Calculated properties

Hf0.5Zr0.5O2 (polar orthorhombic, Pca2_1) co-doped with Gd on 3.12% and Ga on 3.12% of cation sites, with charge-compensating vacancies on 1.56% of the O sublattice (zero external stress, single Hf15Zr15GdGaO63 SQS cell, concerted ferroelectric switching by O migration across the cation layers via Pbcm) was studied in DFT-LDA (remark: the same calculation in r2SCAN+rVV10 missed its lab check; real films switch at far lower fields), where its intrinsic coercive field from the path's steepest slope (forward) equals 16.3 MV/cm and its intrinsic coercive field from the path's steepest slope (backward) equals 15.7 MV/cm. Within DFT-LDA, a 5-layer stack of WSe2 in AbA CaC BcB CbC BaB stacking (stacking listed bottom to top, anions in uppercase) (remark: not checked against measurements) is found to have a valence band maximum relative to the vacuum above of -5.093 eV and a conduction band minimum relative to the vacuum above of -4.146 eV. NbO(OH)3(H2O)2 + C5H8O2 = NbO(C5H7O2)(OH)2(H2O) + 2 H2O (aqueous) (ligand, in any protonation state: acetylacetonate) was studied in r2SCAN-D4/SMD//B3LYP-D4 with no outer waters (remark: not checked against measurements, and ωB97M-V/SMD's mean absolute error on binding constants is 8.1 log units), where its log10 of the equilibrium constant at 25 °C equals 8.7. Within DD-PBE0 on r2SCAN+rVV10 geometries, MgO:Be (rock salt, 4 Be_Mg in 16 f.u.) (fully strained (111) epitaxial film on VN, one quasi-random configuration, SG P1) (remark: not checked against measurements; for one orientation of the dopants) is found to have a calculated band gap of 7.9 eV. Within r2SCAN+rVV10, TiO2 (anatase) (101) surface, clean before treatment, with O loss of 2.6 atoms/nm² compensated by 2 Br per lost O (periodic surface cell, 1.16 nm² in area) is found to have a number of broken back bonds in the cell of 0.0. A (10-10)-oriented surface of WC (#187) (WC-type structure, 17.7 Å slab, relaxed in the 1×1 cell, cut between atomic planes 1.68 Å apart, with C outermost on one side and W on the other, on the side cut with W outermost, for the W atom 0.45 Å below the outermost atom) was studied in r²SCAN, where its outward displacement from the bulk site equals -0.33 Å, its lateral displacement from the bulk site equals 1.42 Å, its Bader charge equals 1.30 e and its shortest W-C distance equals 2.082 Å. Interstitial N next to interstitial N in wurtzite GaN (P63mc) (charge +2, Cs symmetry, local vibrational mode: the highest of 8 found about its light atoms, shared by the defect's N and N) was studied in RPBE at r2SCAN's lattice (remark: the defect has a further local mode, which wasn't calculated), where its harmonic wavenumber equals 1365 cm-1. Within r2SCAN with semicore states, a Ga atom (bonded to 4 O at 1.81 to 1.88 Å) (the higher in coupling of 2 such) in a-InGaZnO (In:Ga:Zn = 2:2:1) (defect-free, melt-quenched sample 6) (remark: such values missed their lab check; a learned potential made the glass; the sign means little, as η is near 1) is found to have a quadrupole coupling C_Q of ⁷¹Ga of -14.9 MHz. (cyclopentadienyl)tris(dimethylamido)hafnium adsorbed on a full inhibitor layer of 3-hexyne (bound by hexyne → C6H9* + ½ H2; 3.4 per nm²), less one molecule per cell, on clean tungsten (110) surface (1.48 nm² of surface per supercell) was studied in transition-state theory on rev-vdW-DF2//r2SCAN+rVV10 (remark: not checked against measurements; with estimated vibrations), where its log10 of the rate constant of molecular desorption in s⁻¹ (150 °C) equals 10.7. the surface step PH* -> H* + P* on MnP-type RhSi (011), Si-terminated, in the b < a < c axis setting was studied in RPBE//rev-vdW-DF2 (remark: not checked against measurements), where its reaction energy (each species adsorbed separately) equals -0.23 eV. Within rev-vdW-DF2//r2SCAN+rVV10, the reaction Ga* + 3 F* + Hacac(g) → Ga vacancy + GaF2(acac)(g) + HF(g) at a top Ga atom (originally bonded to 5 F) on fivefold site on the (01-12) surface of GaF3 (periodic surface cell, 2.01 nm² in area) (remark: r2SCAN+rVV10 missed its lab check on which materials etch) is found to have an overall reaction energy per atom removed of 2.82 eV. The reaction RuCpEt(CO)2 → Ru(C5H5)Et(CO)* + CO* (RuCpEt(CO)2 = dicarbonyl(cyclopentadienyl)(ethyl)ruthenium) on clean molybdenum (110) surface (1.12 nm² supercell, gas pressure 10 Pa) was studied in transition-state theory on optB88-vdW//r2SCAN+rVV10 (remark: r2SCAN+rVV10 missed its lab check on sticking probabilities), where its log10 of the net rate per site in s⁻¹, ignoring competing reactions (150 °C) equals 4.0, its log10 of the net rate per site in s⁻¹, ignoring competing reactions (250 °C) equals 3.5, its log10 of the net rate per site in s⁻¹, ignoring competing reactions (350 °C) equals 3.1 and its log10 of the net rate per site in s⁻¹, ignoring competing reactions (450 °C) equals 2.7. Within r²SCAN, an O atom (bonded to 2 In and 1 Ga at 1.80 to 2.08 Å) in a-InGaZnO (In:Ga:Zn = 1:3:2) (defect-free, melt-quenched sample 5) (remark: such values missed their lab check; a learned potential made the glass) is found to have a quadrupole coupling C_Q of ¹⁷O of 5.38 MHz and a field-gradient asymmetry η of 0.56. the gas-phase reaction GaEt3(NH2Me) → GaEt3 + MeNH2 was studied in CCSD(T)//PBE0-D3(BJ), where its bond dissociation enthalpy at 298 K equals 84.4 kJ/mol. V_O near the HfO2/Si(001) interface (1.0 Å into the amorphous HfO2 from interface 2, the lower (001) face of Si against HfO2, at a site bonded to 1 Hf + 1 Si) was studied in HSE (remark: one site in one model; this method missed its lab check), where its isotropic Si-29 hyperfine coupling of the atom with the most spin (charge state +1) equals -205.2 MHz. Within ωB97M-V//ωB97X-D3(BJ), the gas-phase dissociative electron attachment e⁻ + 1,3,5-C6H3F3 → C6H3F2⁻ (SMILES Fc1c[c]cc(F)c1) + F (parent molecule: 1,3,5-trifluorobenzene) (remark: not checked against measurements) is found to have a thermochemical threshold energy at 0 K of 3.80 eV. Within PBEsol ΔSCF on r2SCAN geometries, a defect pair of tungsten on the indium site and a vacant zinc site (W_In–Va_Zn) in ZnGaInO4 (#10) (Ga and Zn ordered in rows, charge +1, on the In site with 6 O at 2.17 to 2.23 Å, atom: O with 2 Ga at 1.83 to 1.84 Å and 1 Zn at 2.15 Å, 2.1 Å from the defect) (remark: such values missed their lab check) is found to have a core-level O 1s binding-energy shift (relative to the same site in the perfect crystal) of -0.65 eV and a core-level O 1s binding-energy shift (relative to the mean over O's sites in the perfect crystal) of -0.39 eV. An In atom (in CH3In; bonded to C, and to 2 Ni and 2 Si of the surface) of reacted InMe3 (split into CH3In (on Ni and Si) and 2 × CH3 (on Si)) on clean NiSi(010) (Pnma setting, b the shortest axis) (coverage 0.89 × 10¹⁴ cm⁻²) was studied in PBEsol ΔSCF on r2SCAN+rVV10 geometries (remark: its lab check passed, but had no case like this; the thin slab distorts; the surface is metastable, as it has a lower form; its calibration, in a metal, may not carry over; other products may be lower), where its core-level In 3d5/2 binding energy (from the Fermi level, calibrated to one measured line) equals 443.88 eV. Al0.67Sc0.33N in the flat-layer P6_3/mmc-type hexagonal structure (planarity imposed), 16.7% of cation sites occupied by Gd (zero stress, one Al24Sc16Gd8N48 special quasirandom structure (SQS)) was studied in r2SCAN+rVV10 (remark: the same calculation in HSE06 missed its lab check; 4f levels left out), where its calculated band gap (counting any defect levels) equals 1.2 eV. Within r2SCAN+rVV10, the band of the bend of SH bonded to three Zn (mixed with the rock of SH2 bonded to Zn; bend of SH bonded to Zn; 5 modes per cell) on (110) face of zinc-blende ZnS covered with one H2S per outermost zinc atom, with one in three molecules dissociated into SH and H (computational cell 1.2 nm² in area) (remark: not checked against measurements) is found to have an infrared intensity (per cell, field normal to the surface) of 5.3 km/mol. Within r2SCAN+rVV10, one CO molecule in hydrogenated amorphous silicon carbonitride (SiCN:H) with 39% H (modelled as Si36N22C28H54) (at one cell's lowest site, centred 2.22 Å from the nearest atom of the undisturbed glass, closest contact O to H 2.52 Å, at rest) (remark: the glass is a bond-switching model; for the intact gas, which may also react with the glass) is found to have a Bader charge of the molecule of -0.04 e, a bond length in the molecule of 1.139 Å, a largest displacement of an atom of the glass of 0.52 Å and a strain energy of the glass of 0.05 eV. the decomposition of adsorbed RhCl to Rh and Cl adatoms on Rh(211) precovered with 7.5 × 10¹⁴ O atoms/cm² (slab area 1.07 × 10⁻¹⁴ cm² per cell) was studied in optB88-vdW//rev-vdW-DF2 (remark: the same calculation in rev-vdW-DF2 missed its lab check on clean surfaces' barriers; the barrier may be far too high, as the path may not begin at the reactant's lowest pose; the surface itself rearranges; the layer rearranges into a higher form than its reference, and a lower one may exist), where its reverse activation barrier from the separately adsorbed products equals 0.30 eV and its energy of the transition state less that on the clean surface, both relative to the gas equals 1.07 eV. anatase TiO2 with 2 Ti replaced by Ge in a supercell of 8 formula units (space group C2/m, single quasi-random configuration, relaxed stress-free cell) was studied in r2SCAN+rVV10 (remark: not checked against measurements), where its effective coordination number of Ge equals 6, its largest displacement of Ge from its ideal site equals 0.05 Å and its largest displacement of O from its ideal site equals 0.10 Å. Within ωB97M-V/C-PCM//B3LYP-D4, the aqueous cleavage of the Si-Si bond of SiF-Si across the dimer of a nine-atom cage cut from Si(100) and capped with H (a cluster model of silicon) by F⁻ (plus 3 explicit H2O, etchant conc. 1 M, proceeding associatively) (remark: this method missed its lab check; no saddle was found, so a constrained structure stands in for it) is found to have a Gibbs energy of the second transition state relative to the separated reactants (Si-Si breaks, 25 °C) of 22.8 kJ/mol and a Gibbs energy of the third transition state relative to the separated reactants (Si-O forms, 25 °C) of 23.4 kJ/mol.